Compound & Space group & System & Theory & Remark & Result \\
\hline
hydroxylated wurtzite ZnO(0001) with 5.6 bridging OH/nm² & - & reaction OH* + N2H4 → NHNH2* + H2O (surface group's replacement), surface cell area 1.08 nm² & RPBE//r2SCAN+rVV10 & not checked against measurements; the polar slab has an unscreened field; the product isn't quite the equation's & energy change on going from the separated reactants to the separated products -0.06 eV; pre-desorption reaction energy, from separated reactants to adsorbed products -0.61 eV; E$_{des}$ (product) 0.55 eV \\
a single Ge adatom on monolayer h-BN & - & - & r2SCAN+rVV10 & not checked against measurements & adsorption energy relative to the free atom (negative = bound) -0.662 eV \\
bilayer of GaSe-type GaInS2 (S-Ga-In-S from the bottom) on PtSe2 with its upper layer shifted 5/6 of the cell's long diagonal from AbC CbbC stacking & - & letters read from the bottom, capitals for anions, all layers strained to one lattice, AbC AccA stacking at 1/3 & r2SCAN+rVV10 & not checked against measurements & energy relative to AbC AccA stacking 51.56 meV per unit cell; vertical distance between the nearest atomic planes of adjacent layers 3.538 Å; potential step (top vacuum minus bottom vacuum) -342.8 mV \\
amorphous gallium zinc oxide with an atomic Ga:Zn ratio of 1:2 & - & Zn atom (bonded to 4 O; 2.45 Å from the defect) at an O vacancy holding one H (charge +1; as H on metal; the missing O was bonded to 1 Ga and 3 Zn; nearest metals Ga at 1.8 Å, Zn at 2.3 Å, Zn at 2.4 Å, Zn at 2.5 Å and Zn at 3.6 Å) & r²SCAN & such values missed their lab check; a learned potential made the glass & nuclear quadrupole coupling constant C_Q of ⁶⁷Zn 29.3 MHz; quadrupolar asymmetry parameter η$_{Q}$ 0.44 \\
corundum-type Ga$_{2}$O$_{3}$ & - & W dopant on a Ga site ($\mathrm{W_{Ga}}$), charge state +3 & HSE06 (partly with r2SCAN force constants) + T-matrix & not checked against measurements; the defect's scattering is probably a little low; a charged defect's resonance can depend on the cell's size & lowest phonon resonance frequency (sharp or broad resonance) in the scattering phase shifts 2.7 THz \\
m-HfO$_{2}$ & - & complex formed by a Sc dopant on a Hf site and a S dopant on an O site ($\mathrm{Sc_{Hf}}$–$\mathrm{S_{O}}$), charge 0, spin 1/2, on the O site with 3 Hf at a mean 2.08 Å, about C1 symmetry, nucleus: Hf with 6 O at 2.04 to 2.21 Å and 1 S at 2.85 Å, 2.85 Å from the atom with the most spin & DD-PBE0 on HSE06 geometries & this charge is never the stable one; the isotropic part lacks core polarization & A$_{iso}$(¹⁷⁷Hf) 7.51 MHz; ¹⁷⁷Hf anisotropic hyperfine parameter b (A∥ = a + 2b) 2.89 MHz \\
cubic Y$_{2}$O$_{3}$ & Ia-3 & complex formed by a N dopant on an O site and a Hf dopant on an Y site ($\mathrm{N_{O}}$–$\mathrm{Hf_{Y}}$), charge +1, spin 1/2, on the Y site with 6 O at a mean 2.28 Å, about C1 symmetry, nucleus: Y with 5 O at 2.24 to 2.33 Å and 1 N at 2.40 Å, 2.4 Å from the atom with the most spin & PBEsol on HSE06 geometries & the isotropic part lacks core polarization & isotropic HFCC of ⁸⁹Y 4.92 MHz; A$_{dip}$(⁸⁹Y) (A∥ = A$_{iso}$ + 2A_dip) -0.30 MHz \\
CdS & F-43m & (111) surface, 20.4 Å slab, with a stepped cut in a cell of 8.31 × 8.31 Å at 60°, on one of the slab's two faces, for the S atom 0.07 Å below the outermost atom & r²SCAN & may depend on the slab's thickness & partial charge from Bader analysis -0.81 e; d$_{min}$(S-Cd) 2.444 Å \\
HfZrO4 & Pc & Al on Zr's site next to Sc on Hf's site, polar orthorhombic phase, Hf and Zr in alternate (001) planes, charge -1, spin 1/2, about C1 symmetry, nucleus: Zr with 7 O at 2.01 to 2.41 Å, 2.41 Å from the atom with the most spin & DD-PBE0 on HSE06 geometries & this charge is never the stable one; the isotropic part lacks core polarization & b(⁹¹Zr) (axial hf coupling, A∥ = a + 2b) 0.23 MHz \\
H-H bond scission in adsorbed H$_{2}$ to give 2 H* on Mo(321) precovered by 7.2 Br nm⁻² & - & 1.11 nm² surface supercell & rev-vdW-DF2 & this method missed its lab check on clean surfaces' barriers & activation energy from the adsorbed reactant 0.10 eV; activation energy of the reverse reaction from the separately adsorbed products 1.37 eV; TS energy vs. gas-phase reactant -0.11 eV; change in transition-state energy from the clean surface, with both energies relative to the gas 0.29 eV \\
Sr-substituted Pbca ZrO$_{2}$ (antipolar orthorhombic), Sr/(all cations) = 6.25%, compensating O vacancy site fraction = 3.12% & - & lattice-matched to the polar phase's (001) plane under +2% biaxial strain, own minimum-energy orientation, cation disorder from a single Zr$_{30}$Sr$_{2}$O$_{62}$ SQS & r2SCAN+rVV10 & - & mean net Bader charge of Sr 1.61 e; mean net Bader charge of Zr 2.68 e; mean net Bader charge of O -1.35 e \\
decomposition of adsorbed SiHBr$_{3}$ to adsorbed SiHBr$_{2}$ and adsorbed Br on silicon-terminated HfSi(210) (indexed with b < c < a) & - & - & optB88-vdW//rev-vdW-DF2 & the same calculation in rev-vdW-DF2 missed its lab check; the barrier may be too low, as DFT didn't follow the whole path; it probably has a faster way to split & activation energy from the adsorbed reactant 0.02 eV; TS energy vs. gas-phase reactant -2.02 eV \\
CCHCHCO* → CHCHC* + CO* on Ir(100) & - & - & optB88-vdW//rev-vdW-DF2 & not checked against measurements & reaction energy relative to isolated adsorbed species, without coadsorbate interactions -0.70 eV \\
α-cristobalite SiO$_{2}$(101) surface with 4.9 single silanol groups per nm² & - & band of the Si-O stretch of OH bonded to Hf and Si (one mode per cell) at the reacting site after the step Hf-O-H* + InMe3 → Hf-O-InMe2* + CH4 (earlier: HfCl4 binds at O-H and loses Cl as HCl, then H2O replaces the grafted group's Cl with OH, releasing HCl (three times)), 1.6 nm² supercell & rev-vdW-DF2 & such values missed their lab check in r2SCAN+rVV10; the product may have lower forms & harm. freq. 829 cm⁻¹ \\
Si & - & complex formed by a S substitutional and a Pt substitutional ($\mathrm{S_{Si}}$–$\mathrm{Pt_{Si}}$), charge +1, spin 1/2, about C1 symmetry, nucleus: Si with 4 Si at 2.35 to 2.36 Å, 5.94 Å from the atom with the most spin & HSE06 & - & integrated spin magnetization in the atom's Voronoi volume 0.033 electrons; spin-up minus spin-down s occupation in the atom's PAW sphere 0.003 electrons; local p-channel spin population (PAW-sphere projection) 0.013 electrons; d-orbital spin population in the atom's PAW sphere 0.001 electrons \\
fluorite CaF$_{2}$ & - & migration of the Cu interstitial, path: the lowest for long-range travel, charge +2 & HSE06 & a rival form or path lies close; the supercell may bias an open shell's anisotropy; not checked against measurements & minimum eigenvalue of ΔP$_{ij}$ = P$_{ij}$(saddle) − ⟨P$_{ij}$(ground state)⟩, averaged over orientations, P being the elastic dipole tensor (positive for expansion) 1.2 eV; middle eigenvalue of ΔP = P$_{saddle}$ − ⟨P$_{ground}$ state⟩, with ⟨ ⟩ the average over orientations (positive for lattice expansion) 6.7 eV; ΔP$_{max}$, largest principal elastic dipole of the transition state after subtracting the orientation-averaged ground-state dipole (positive for dilatation of the crystal) 11.7 eV \\
cubic BAs & F-43m & Fe on B's site, in its lowest form at each charge & HSE06 & not checked against measurements & lowest principal value of the force dipole tensor at defect charge q = -1, Fermi level at the top of the valence band (positive when it dilates the crystal) 13.3 eV; intermediate principal component of the defect elastic dipole in charge state -1, Fermi energy at the valence-band maximum, positive for a defect that expands the host 13.3 eV; maximum principal elastic dipole, charge -1, E$_{F}$ − E$_{VBM}$ = 0 (positive for expansion) 15.2 eV \\
diffusion of the interstitial F along the Σ5 (310)[001] symmetric tilt grain boundary in fluorite CoSi2 & - & - & RPBE & not checked against measurements; some host atoms leave their sites in the lowest form & ΔE$_{seg}$ (reference: same defect in bulk CoSi$_{2}$, negative = segregation favored) -1.36 eV \\
amorphous mixed oxide of indium, gallium and zinc in the atomic proportions 1:4:1 & - & O atom (neighbours In at 2.08 Å (which has 5 O), In at 2.12 Å (5 O), In at 2.12 Å (6 O); 2.32 Å from the defect) at an O vacancy (charge +2; the missing O was bonded to 3 In and 1 Ga; nearest metals In at 2.4 Å, In at 2.5 Å, In at 2.5 Å, Ga at 2.5 Å and Ga at 3.2 Å), spectrum broadened by 1 eV, photon energies calibrated using the experimental ZnO peak & r2SCAN with half a core hole & not checked against measurements; a learned potential made the glass; includes a lasting rearrangement of the glass & peak absorption cross section at the oxygen K edge (1st peak out of 2) 1.37 Mb; O K-edge XANES peak height (absolute cross section, 2nd of 2 peaks) 0.93 Mb \\
alpha-Al$_{2}$O$_{3}$ & R-3c & complex formed by an Y dopant on an Al site and a C dopant on an O site ($\mathrm{Y_{Al}}$–$\mathrm{C_{O}}$), lowest-energy configuration for each charge state & r²SCAN & the supercell may bias an open shell's anisotropy; not checked against measurements & lowest eigenvalue of the elastic dipole tensor in charge state 0 (positive for lattice expansion) 21.5 eV; middle principal value of the elastic dipole tensor P$_{ij}$ at q = 0 (positive = expands the crystal) 28.5 eV; maximum eigenvalue of the elastic dipole tensor P$_{ij}$ for q = 0 (positive = expansive) 37.7 eV \\
amorphous InGaZnO$_{4}$ with 6.9 OH/nm² & - & band of the C-C stretch of CH3 bonded to C (the lower in wavenumber of 2 such; 2 modes per cell) at the reacting site before the step O-SiH2(NEt2)* + H2O → O-SiH2(OH)* + HNEt2 (earlier: SiH2(NEt2)2 binds at O-H and loses NEt2 as HNEt2), 1.2 nm² supercell & r2SCAN+rVV10 & such values missed their lab check in r2SCAN+rVV10; one small patch, and a learned potential made the glass & harmonic wavenumber of the lowest mode in the band 929 cm⁻¹; highest harmonic normal-mode frequency within the band 939 cm⁻¹; ω$_{harm}$ for an E-field along the surface normal 933 cm⁻¹; ν̃_harm for in-plane polarised light 938 cm⁻¹ \\
HCN adsorbed on the (100) facet of NiAl with Al as the terminating layer & - & - & optB88-vdW//rev-vdW-DF2 & the same calculation in rev-vdW-DF2 missed its lab check & surface binding energy of the adsorbate, E$_{b}$ (negative if bound) -2.52 eV; formation energy referenced to gas-phase CH$_{4}$, NH$_{3}$ and H$_{2}$ 0.58 eV \\
amorphous indium zinc oxide with an atomic In:Zn ratio of 1:5 & - & O atom (bonded to 1 In and 3 Zn; 3.74 Å from the defect) at interstitial H (charge +1; as a hydroxyl; nearest metals Zn at 2.4 Å, Zn at 2.4 Å, Zn at 2.5 Å, In at 2.7 Å and Zn at 2.7 Å) & r²SCAN & not checked against measurements; a learned potential made the glass; without the cell's charged background, about 0.2 eV higher per unit of positive charge; with the core hole its sign may differ & initial-state chemical shift of the O 1s binding energy from its mean in the defect-free film 0.01 eV; O 1s binding energy shift in the initial-state approximation, relative to the same atom without the defect -0.06 eV \\
amorphous mixed oxide of indium, gallium and zinc in the atomic proportions 2:1:3 & - & O atom (bonded to 2 In and 2 Zn; 2.90 Å from the defect) at interstitial H (charge +1; as a hydroxyl; nearest metals In at 2.5 Å, Zn at 2.6 Å, In at 2.6 Å, Zn at 2.7 Å and Zn at 2.8 Å) & r²SCAN & not checked against measurements; a learned potential made the glass; without the cell's charged background, about 0.2 eV higher per unit of positive charge; with the core hole its sign may differ & initial-state chemical shift of the O 1s binding energy from its mean in the defect-free film 0.32 eV; O 1s binding energy shift in the initial-state approximation, relative to the same atom without the defect 0.05 eV \\